Simulation summary

HSE06 run on wurtzite AlN in P63mc, Be_Al-Y_Al, charge 0, spin 1/2, about C1 symmetry, nucleus: Al with 4 N at 1.84 to 1.94 Å, 1.94 Å from the atom with the most spin (remark: the isotropic part lacks core polarization) finished: isotropic component of the aluminum-27 hyperfine interaction = -19.3 MHz, b(²⁷Al) = (A∥ − A_iso)/2 = 0.75 MHz